## amorphous In-Ga-Zn oxide (In:Ga:Zn = 2:1:2), In atom (bonded to 5 O; 2.98 Å from the defect) at interstitial H (charge -1; as a hydroxyl; nearest metals In at 2.6 Å, In at 2.7 Å, Ga at 2.7 Å, In at 2.8 Å and In at 3.0 Å)
r2SCAN results
remark: such values missed their lab check, which had only other elements; a learned potential made the glass; it may ionize in a larger cell; metals trap two of the electrons, and in HSE06 such forms are almost never as stable as charge +1; includes a lasting rearrangement of the glass
quadrupole coupling C_Q of ¹¹⁵In: -166 MHz
field-gradient asymmetry η: 0.66

## amorphous ternary oxide containing indium and zinc in a mole ratio of 1 to 1, In atom (bonded to 6 O; 3.55 Å from the defect) at an O vacancy holding two H (charge 0; as two H on metals; the missing O was bonded to 2 In and 2 Zn; nearest metals Zn at 2.0 Å, In at 2.1 Å, Zn at 2.5 Å, In at 2.7 Å and In at 3.4 Å)
HSE06 on r2SCAN geometries results
remark: such values missed their lab check, which had only other elements; a learned potential made the glass; the structure isn't a minimum in HSE06
quadrupole coupling C_Q of ¹¹⁵In: -112 MHz

## amorphous In-Ga-Zn oxide (In:Ga:Zn = 1:2:1), In atom (bonded to 5 O at 2.04 to 2.35 Å), defect-free, quenched sample 5
r2SCAN results
remark: such values missed their lab check, which had only other elements; a learned potential made the glass
quadrupole coupling C_Q of ¹¹⁵In: 368 MHz
field-gradient asymmetry η: 0.26

## amorphous ternary oxide containing indium and gallium in a mole ratio of 1 to 1, In atom (bonded to 4 O and 1 H; to 5 O without the defect; 2.03 Å from the defect) at an O vacancy with one H 4.3 Å away (charge -1; as H on metal; the missing O was bonded to 1 In and 2 Ga; the metals nearest to the vacant site are Ga at 1.6 Å, Ga at 1.7 Å, In at 1.8 Å, Ga at 2.7 Å and Ga at 4.2 Å)
r2SCAN results
remark: such values missed their lab check, which had only other elements; a learned potential made the glass; metals trap two of the electrons, and in HSE06 such forms are almost never as stable as charge +1; the sign means little, as η is near 1
quadrupole coupling C_Q of ¹¹⁵In: 106 MHz
field-gradient asymmetry η: 0.94

## amorphous ternary oxide containing indium and zinc in a mole ratio of 5 to 1, In atom (bonded to 6 O; 3.31 Å from the defect) at an O vacancy holding two H (charge 0; as two H on metals; the missing O was bonded to 3 In; nearest metals In at 2.0 Å, In at 2.1 Å, In at 2.2 Å, In at 3.3 Å and Zn at 3.3 Å)
LAK on r2SCAN geometries results
remark: such values missed their lab check, which had only other elements; a learned potential made the glass
quadrupole coupling C_Q of ¹¹⁵In: 165 MHz

## amorphous ternary oxide containing indium and gallium in a mole ratio of 2 to 1, In atom (bonded to 6 O; 3.61 Å from the defect) at an O vacancy holding one H (charge +1; as H on metal; the missing O was bonded to 4 In; nearest metals In at 2.0 Å, In at 2.3 Å, In at 2.4 Å, In at 2.5 Å and In at 3.3 Å)
HSE06 on r2SCAN geometries results
remark: such values missed their lab check, which had only other elements; a learned potential made the glass; includes a lasting rearrangement of the glass
quadrupole coupling C_Q of ¹¹⁵In: -164 MHz

## amorphous In2O3, In atom (bonded to 5 O at 2.00 to 2.25 Å), defect-free, quenched sample 7
HSE06 on r2SCAN geometries results
remark: such values missed their lab check, which had only other elements; a learned potential made the glass; the sign means little, as η is near 1
quadrupole coupling C_Q of ¹¹⁵In: 252 MHz

## amorphous 5:1:6 indium-gallium-zinc oxide, In atom (bonded to 5 O; to 6 O without the defect; 2.40 Å from the defect) at an O vacancy (charge +2; the missing O was bonded to 3 In; nearest metals In at 2.1 Å, In at 2.3 Å, In at 2.4 Å, In at 3.0 Å and In at 3.2 Å)
HSE06 on r2SCAN geometries results
remark: such values missed their lab check, which had only other elements; a learned potential made the glass
quadrupole coupling C_Q of ¹¹⁵In: 211 MHz

## amorphous ternary oxide containing indium and gallium in a mole ratio of 3 to 1, In atom (neighbours O at 2.08, 2.09, 2.11, 2.19 and 2.26 Å; nearest metal In at 3.16 Å; 2.41 Å from the defect) at interstitial H (charge +1; as a hydroxyl; nearest metals In at 2.4 Å, In at 2.4 Å, In at 2.8 Å, In at 2.9 Å and In at 2.9 Å)
r2SCAN results
remark: such values missed their lab check, which had only other elements; a learned potential made the glass
quadrupole coupling C_Q of ¹¹⁵In: -217 MHz
field-gradient asymmetry η: 0.48

## amorphous ternary oxide containing indium and zinc in a mole ratio of 2 to 1, In atom (bonded to 6 O at 2.03 to 2.61 Å), defect-free, quenched sample 8
r2SCAN results
remark: such values missed their lab check, which had only other elements; a learned potential made the glass
quadrupole coupling C_Q of ¹¹⁵In: -283 MHz
field-gradient asymmetry η: 0.61

## amorphous 2:3:1 indium-gallium-zinc oxide, In atom (with a share of the trapped electrons; neighbours O at 2.16, 2.21 and 2.33 Å; H at 1.91 Å; nearest metal Ga at 2.55 Å; 1.74 Å from the defect) at an O vacancy holding one H (charge -1; as H on metal; the missing O was bonded to 2 In, 1 Ga and 1 Zn; nearest metals In at 1.7 Å, Zn at 2.2 Å, Ga at 2.3 Å, In at 3.1 Å and Ga at 3.4 Å)
r2SCAN results
remark: such values missed their lab check, which had only other elements; a learned potential made the glass; it may ionize in a larger cell; metals trap two of the electrons, and in HSE06 such forms are almost never as stable as charge +1
quadrupole coupling C_Q of ¹¹⁵In: 175 MHz
field-gradient asymmetry η: 0.39

## amorphous 2:1:3 indium-gallium-zinc oxide, In atom (bonded to 5 O; 2.99 Å from the defect) at an O vacancy (charge 0; the missing O was bonded to 2 In and 1 Zn; nearest metals In at 1.7 Å, In at 2.2 Å, Zn at 2.4 Å, In at 3.0 Å and In at 3.1 Å)
HSE06 on r2SCAN geometries results
remark: such values missed their lab check, which had only other elements; a learned potential made the glass
quadrupole coupling C_Q of ¹¹⁵In: 301 MHz

## amorphous 4:1:1 indium-gallium-zinc oxide, In atom (bonded to 6 O; 3.51 Å from the defect) at an O vacancy (charge +2; the missing O was bonded to 2 In and 1 Ga; nearest metals In at 2.5 Å, Ga at 2.6 Å, In at 2.6 Å, In at 3.2 Å and In at 3.5 Å)
HSE06 on r2SCAN geometries results
remark: such values missed their lab check, which had only other elements; a learned potential made the glass
quadrupole coupling C_Q of ¹¹⁵In: 101 MHz

## amorphous 1:4:1 indium-gallium-zinc oxide, In atom (bonded to 5 O; 3.64 Å from the defect) at an O vacancy (charge 0; the missing O was bonded to 2 Ga; nearest metals Ga at 1.7 Å, Ga at 1.7 Å, Zn at 2.7 Å, Ga at 2.9 Å and Zn at 3.1 Å)
r2SCAN results
remark: such values missed their lab check, which had only other elements; a learned potential made the glass
quadrupole coupling C_Q of ¹¹⁵In: 126 MHz
field-gradient asymmetry η: 0.38

## amorphous InGaZnO4, In atom (bonded to 6 O; 3.61 Å from the defect) at an O vacancy holding one H (charge -1; as H on metal; the missing O was bonded to 2 Ga and 1 Zn; nearest metals Ga at 1.4 Å, Zn at 1.9 Å, Ga at 2.3 Å, Ga at 3.0 Å and Zn at 3.4 Å)
r2SCAN results
remark: such values missed their lab check, which had only other elements; a learned potential made the glass; it may ionize in a larger cell; metals trap two of the electrons, and in HSE06 such forms are almost never as stable as charge +1
quadrupole coupling C_Q of ¹¹⁵In: 243 MHz
field-gradient asymmetry η: 0.46

## amorphous 3:2:1 indium-gallium-zinc oxide, In atom (bonded to 5 O at 2.06 to 2.32 Å) (the lower in coupling of 2 such), defect-free, quenched sample 7
r2SCAN results
remark: such values missed their lab check, which had only other elements; a learned potential made the glass
quadrupole coupling C_Q of ¹¹⁵In: -344 MHz
field-gradient asymmetry η: 0.71